First-principles data

At the DFT (r2SCAN) level, Sc₂Pt₂Sn (P3m1) shows a theoretical E_gap of 0.0 eV.
According to DFT (r2SCAN), β-nickel monoaluminide has a magnetization M of 0.0 μB per atom.
According to DFT (r2SCAN), ThPb (Cmcm) has a formation energy per atom of -0.4 eV per atom.
According to G0W0 from HSE06, KCrO2F3 (Pmm2) has a minimum direct energy gap Eg from HSE06-based G₀W₀ of 4.89 eV and an excess of the smallest direct quasiparticle bandgap over the fundamental one in one-shot GW from HSE06 of 0.07 eV.
At the DFT-PBE level, LaMgSnI (P-3m1) shows a volumetric mass density of 4.52 g/cm³, a ΔE vs. competing phases of 7 meV per atom and a cohesive energy (E_coh) of 3.43 eV per atom.
At the DFT-PBE level, Ta₂Ir₂B₅ (P-6m2) (spin polarization neglected) shows an atomic volume of 11 A^3/atom.
According to hybrid DFT (HSE06), LaLu₃O₆ (P2₁/m) has a theoretical E_gap of 4.1 eV.
According to DFT (r2SCAN), bismuth orthophosphate (BiPO₄) (P4/nbm) has a volumetric mass density of 7.13 g/cm³, a ΔE vs. competing phases of 108 meV per atom and a cohesive energy (E_coh) of 4.82 eV per atom. Measurements on BiPO4 (P21/m) find a density of 6.323 g/cm³.
According to an optimally tuned hybrid, BeB2O4 (Cc) has a theoretical E_gap of 11.9 eV.
At the DFT (r2SCAN) level, TlYCl₂F₂ (P4/mmm) shows a magnetization M of 0.0 μB per atom.
According to DFT (r2SCAN), SrFe2OS2 (Pmmn) has a volumetric mass density of 4.13 g/cm³, a ΔE vs. competing phases of -6 meV per atom and a cohesive energy (E_coh) of 4.80 eV per atom.
According to r2SCAN+rVV10, TlTaSe₃ (Cmc2₁) has a volumetric mass density of 7.73 g/cm³, a ΔE vs. competing phases of 41 meV per atom, a cohesive energy (E_coh) of 4.48 eV per atom and a DOS(EF) of 0.12 per eV per atom.